Calculations on a free-standing (001) slab of tetragonal (P42/nmc) HfO2 with 8 cation layers (indexed on a 3.6 × 3.6 × 5.2 Å cell, with 2 H2O taken up on each face per 25 Å² cell) with r²SCAN on r²SCAN+rVV10 geometries (remark: not checked against measurements; it may have no barrier to the lower form; only metastable) yield an E − E_ref (ref.: bulk monoclinic P21/c with isolated H2O at 0 K) of 180.8 meV per cation. Calculations on a free-standing ZrO2 slab (parent phase: monoclinic P21/c, orientation: (100), cation layers: 6) (with 1 H2O taken up on each face per 28 Å² cell) with PBEsol on r²SCAN+rVV10 geometries (remark: not checked against measurements) yield an E − E_ref (ref.: bulk monoclinic P21/c with isolated H2O at 0 K) of 183.4 meV per cation. With PBEsol on r²SCAN+rVV10 geometries, we obtain for a free-standing (100) slab of tetragonal (P42/nmc) Hf0.5Zr0.5O2 with 8 cation layers (indexed on a 3.6 × 3.6 × 5.2 Å cell, Hf and Zr in alternate planes, with 2 H2O taken up on each face per 37 Å² cell) (remark: not checked against measurements) an E − E_ref (ref.: bulk monoclinic P21/c with isolated H2O at 0 K) of 131.4 meV per cation and an E_rel of the parent crystal (reference: bulk monoclinic P21/c) of 106.7 meV per cation.